Relaxed structures from a DFT study of a Ge dangling bond (backed by three Si) near the interface of SiO2 on relaxed Si0.75Ge0.25(001)

They can include metastable forms and reference structures, such as a clean host or a free molecule. Learned potentials proposed many of the starting structures, and made any amorphous part.

A reaction's end (FGe24H3O72Si112), relaxed in HSE06:
212
Lattice="10.9898 0 0 0 10.9898 0 0.0872 0.6446 30.3031" pbc="T T T"
O 10.582 5.312 0.16
O 10.914 0.352 0.339
O 5.406 9.173 0.439
O 3.569 10.992 0.421
Ge 6.621 1.221 0.538
Ge 1.625 7.219 0.6
Si 4.691 4.711 0.727
Si 6.566 6.265 0.747
Si 0.958 1.521 0.83
Si 9.857 10.185 0.813
Si 9.493 4.377 0.923
Si 5.784 8.246 1.73
Si 2.751 0.409 1.805
Si 5.597 2.906 1.944
Si 2.881 5.673 1.933
Si 0.084 8.502 1.972
Si 8.196 0.214 2.062
Si 10.835 2.969 2.187
Si 8.194 5.664 2.291
Si 4.207 7.126 3.233
Si 1.55 9.834 3.24
Si 4.147 1.62 3.28
Si 1.442 4.323 3.298
Si 6.947 9.669 3.293
Si 9.672 7.148 3.358
Si 9.526 1.56 3.483
Si 6.915 4.155 3.484
Ge 5.503 0.119 4.611
Ge 0.067 0.146 4.666
Si 2.805 2.968 4.682
Ge 0.049 5.696 4.688
Ge 5.493 5.659 4.683
Si 2.859 8.467 4.651
Si 8.332 8.461 4.751
Si 8.274 2.91 4.891
Ge 6.869 1.49 6.141
Ge 1.437 1.581 6.08
Si 4.127 4.307 6.11
Si 9.677 4.318 6.135
Ge 6.936 7.047 6.089
Ge 1.46 7.103 6.072
Si 4.159 9.793 6.086
Si 9.685 9.798 6.123
Si 5.534 8.444 7.447
Si 2.811 0.174 7.458
Si 0.051 2.947 7.473
Si 5.499 2.932 7.471
Si 2.792 5.684 7.47
Si 8.306 5.67 7.487
Si 0.052 8.441 7.483
Si 8.315 11.146 7.49
Si 4.14 1.571 8.826
Si 9.662 1.573 8.816
Si 1.433 4.298 8.815
Si 6.929 4.274 8.809
Si 4.158 7.077 8.799
Si 9.649 7.071 8.824
Si 1.449 9.793 8.825
Si 6.928 9.779 8.81
Si 8.316 2.937 10.179
Si 2.805 2.956 10.181
Ge 11.006 5.646 10.185
Ge 5.52 5.664 10.165
Si 2.82 8.434 10.19
Si 8.281 8.441 10.175
Ge 0.051 11.171 10.201
Ge 5.543 11.17 10.188
Ge 1.455 1.606 11.617
Ge 6.952 1.591 11.609
Si 4.148 4.298 11.573
Si 9.641 4.272 11.598
Ge 1.438 7.032 11.58
Ge 6.911 7.068 11.583
Si 4.172 9.787 11.578
Si 9.629 9.783 11.55
Si 5.55 3.011 12.949
Si 8.28 5.652 12.932
Si 10.971 8.399 12.882
Si 2.862 11.179 12.944
Si 0.043 2.974 13.002
Si 2.788 5.611 12.978
Si 5.501 8.425 12.972
Si 8.333 11.155 12.96
Si 1.379 9.783 14.128
Si 4.255 1.602 14.286
Si 9.656 1.598 14.318
Si 6.876 4.405 14.349
Si 9.653 6.986 14.27
Si 4.079 7.051 14.303
Si 6.971 9.744 14.274
Si 1.441 4.277 14.42
Si 8.287 3.018 15.62
Si 2.638 8.422 15.553
Si 8.336 8.376 15.628
Ge 0.08 11.146 15.613
Ge 5.68 11.178 15.64
Si 2.827 2.833 15.728
Ge 0.057 5.729 15.794
Ge 5.467 5.811 15.779
Ge 3.747 10.153 16.685
Si 2.014 0.83 16.82
Si 10.115 9.347 16.822
Si 7.105 1.584 16.995
Si 0.868 7.705 16.954
Si 4.195 4.237 17.069
Si 6.895 7.246 17.125
Ge 9.754 4.134 17.163
H 10.765 3.07 17.611
O 8.335 0.968 17.918
O 7.547 6.116 18.086
H 3.94 9.752 18.138
O 3.267 5.066 18.183
O 6.315 8.381 18.171
Si 5.457 2.626 18.255
O 9.717 9.77 18.369
O 1.835 0.694 18.482
O 1.085 7.596 18.603
O 4.327 1.504 18.657
Si 8.731 5.405 18.918
Si 8.827 10.928 19.058
O 0.865 5.118 19.316
Si 2.89 1.514 19.398
O 2.229 2.965 19.389
Si 2.356 4.539 19.416
O 9.745 6.567 19.446
Si 6.453 9.046 19.641
O 6.068 3.131 19.666
Si 0.355 6.613 19.66
O 7.476 10.287 19.671
O 9.714 0.69 20.2
O 8.058 4.716 20.227
O 4.999 9.571 20.156
Si 6.612 4.193 20.732
O 2.962 4.927 20.85
O 5.528 5.383 20.845
O 6.976 7.976 20.751
O 3.14 1.063 20.915
O 3.8 7.377 20.902
O 0.739 6.949 21.186
Si 4.111 5.881 21.419
Si 4.197 8.864 21.382
Si 10.273 11.302 21.676
O 2.881 9.665 21.835
O 0.867 0.491 21.934
O 9.968 9.733 21.866
O 6.772 3.433 22.136
Si 2.449 11.209 22.098
Si 6.732 8.029 22.356
O 5.273 8.708 22.602
Si 0.456 6.68 22.749
O 9.466 1.137 22.796
O 6.827 6.539 22.942
O 4.045 5.825 23.026
O 10.942 5.191 23.127
O 7.838 8.906 23.109
O 10.168 7.541 23.179
Si 9.441 8.953 23.165
O 2.994 0.617 23.563
O 1.782 7.006 23.62
O 5.011 2.226 23.742
Si 6.368 3.075 23.653
Si 9.078 1.851 24.187
O 7.503 2.122 24.259
O 9.88 3.22 24.276
Si 3.109 6.322 24.25
Si 10.031 4.796 24.409
Si 7.043 5.876 24.4
O 6.246 4.467 24.477
O 8.609 5.545 24.527
O 9.821 9.625 24.544
Si 3.945 1.393 24.619
O 2.765 5.042 25.153
O 3.905 7.391 25.16
O 3.04 2.458 25.416
O 9.442 0.993 25.496
O 6.492 6.932 25.504
O 4.649 11.425 25.729
O 10.804 5.136 25.778
Si 10.062 10.541 25.806
O 0.669 10.631 26.012
Si 3.144 3.867 26.178
Si 5.137 7.519 26.209
O 5.238 9.062 26.681
O 4.581 4.08 26.881
Si 4.495 10.462 27.04
O 9.38 9.9 27.126
O 2.914 10.232 27.278
O 2.131 3.86 27.407
Si 10.539 5.068 27.357
Si 1.44 10.823 27.419
O 4.883 6.609 27.519
O 9.051 5.595 27.721
O 1.367 1.39 27.781
O 10.691 3.55 27.94
Si 5.122 5.086 28.019
O 0.629 6.081 28.033
Si 1.164 2.905 28.247
O 6.679 4.689 28.172
O 5.061 11.094 28.438
O 0.618 9.987 28.532
Si 10.043 9.54 28.552
Si 7.934 5.411 28.87
O 10.06 7.973 28.884
Si 0.255 6.958 29.336
O 4.409 4.945 29.466
O 7.38 6.796 29.542
H 7.46 2.413 29.639
O 9.246 10.297 29.729
O 1.528 2.993 29.809
O 8.565 4.476 30.049
Si 5.094 11.234 30.076
F 2.924 8.977 30.295
